Sn₄(CO₃)I₆·H₂O [P2₁/m]; DFT-HSE06; calculated band gap: 2.69 eV
AlCuHg₂S₄ [I-42m]; r2SCAN+rVV10; calculated band gap: 0.58 eV
CaTe₄Y₂(001) [P2/m]; DFT-r2SCAN; surface energy: 0.42 J/m2
CuInSe₄Sn(100) [I-4]; DFT-r2SCAN; ionization energy: 5.63 eV
PSi₂Sr₅ [I4/mcm]; r2SCAN+rVV10; volume: 30.5 Å³/atom
AgAs₂LaZn [P3m1], Cd dopant on an Ag site; a hydrogen-like model (on r2SCAN+rVV10's band mass) (remark: a hydrogen-like estimate); defect's deepest level by HSE06, from the nearer band edge: 0.01 eV; dopant donor level below the conduction-band bottom, by HSE06: 0.01 eV
PtC8S4F12 [P21/c]; DFT-HSE06; calculated band gap: 1.49 eV
Ba2TmBiO6 [R-3]; DFT-HSE06 (remark: 4f levels left out); calculated band gap: 3.62 eV
Ca₄O₁₉Ta₆ [I23]; DFT-r2SCAN; net moment: 0.00 μB/atom
As₂CaP [P-1]; r2SCAN+rVV10; bulk modulus: 51 GPa
BaSr2RhO5 [Immm]; DFT-r2SCAN; bulk modulus: 118 GPa
Nb5Mo [P4/mmm]; DFT-r2SCAN; volume: 17.5 Å³/atom
LaYSe3 [Pnma]; DFT-HSE06; calculated least direct gap: 1.25 eV
Ni₃Te₄(100) [C2/m]; RPBE; adsorption energy of OOH by RPBE: 4.38 eV
As₃Ba₂Cu₆ [C2/m]; DFT-r2SCAN; net moment: 0.00 μB/atom
Pt₁₅RuSe₁₆ [Fmmm]; DFT-r2SCAN; bulk modulus: 115 GPa